Simulation summary

## Na3Bi (Fm-3m)
r2SCAN+rVV10 results
electron effective mass for density of states calculations: 0.033 m_e
300 K effective density of conduction-band states N_C: 1.5e+17 cm⁻³
CB1–CB2 separation: 3.86 eV
effective mass of a hole (m*_h): 0.71 m_e
effective hole mass for density of states calculations: 3.7 m_e
N_V (300 K): 1.8e+20 cm⁻³

## triclinic MgNi4CoO8 (P-1)
r2SCAN+U results
electron effective mass for density of states calculations: 0.55 m_e
300 K effective density of conduction-band states N_C: 1e+19 cm⁻³
energy offset of the next same-spin conduction band: 0.43 eV
absolute energy difference between the majority- and minority-spin conduction band edges: 0.17 eV
effective mass of a hole (m*_h): 2.0 m_e
effective hole mass for density of states calculations: 1.4 m_e

## RaPb2S3 (Immm)
r2SCAN+rVV10 results
electron effective mass for density of states calculations: 1.1 m_e
300 K effective density of conduction-band states N_C: 3e+19 cm⁻³
CB1–CB2 separation: 0.03 eV
effective mass of a hole (m*_h): 0.45 m_e
effective hole mass for density of states calculations: 0.72 m_e
N_V (300 K): 1.5e+19 cm⁻³

## Cs2PoBr6 (Fm-3m)
r2SCAN+rVV10 results
electron effective mass for density of states calculations: 1.1 m_e
300 K effective density of conduction-band states N_C: 3e+19 cm⁻³
CB1–CB2 separation: 1.01 eV
effective mass of a hole (m*_h): 2.1 m_e
effective hole mass for density of states calculations: 7.4 m_e
N_V (300 K): 5.1e+20 cm⁻³

## monoclinic CH2ClF (chlorofluoromethane) (P21)
r2SCAN+rVV10 results
electron effective mass for density of states calculations: 4.3 m_e
300 K effective density of conduction-band states N_C: 2.3e+20 cm⁻³
CB1–CB2 separation: 0.43 eV
effective mass of a hole (m*_h): 3.9 m_e
effective hole mass for density of states calculations: 12 m_e
N_V (300 K): 1e+21 cm⁻³

## geminite (CuHAsO4·H2O)
r2SCAN+rVV10 results
electron effective mass for density of states calculations: 12 m_e
300 K effective density of conduction-band states N_C: 1e+21 cm⁻³
energy offset of the next same-spin conduction band: 0.07 eV
effective hole mass for density of states calculations: 12 m_e
N_V (300 K): 1.1e+21 cm⁻³
E(VB) − E(VB−1) in the spin channel of the valence-band maximum: 0.02 eV

## monoclinic C15H11F3N2O2Pd (Cc)
r2SCAN+rVV10 results
electron effective mass for density of states calculations: 4.1 m_e
300 K effective density of conduction-band states N_C: 2.1e+20 cm⁻³
CB1–CB2 separation: 0.00 eV
effective mass of a hole (m*_h): 4.1 m_e
effective hole mass for density of states calculations: 7.8 m_e
N_V (300 K): 5.4e+20 cm⁻³

## orthorhombic TeS7Cl2 (Pnma)
r2SCAN+rVV10 results
electron effective mass for density of states calculations: 3.7 m_e
300 K effective density of conduction-band states N_C: 1.8e+20 cm⁻³
CB1–CB2 separation: 0.00 eV
effective mass of a hole (m*_h): 2.4 m_e
effective hole mass for density of states calculations: 3.3 m_e
N_V (300 K): 1.5e+20 cm⁻³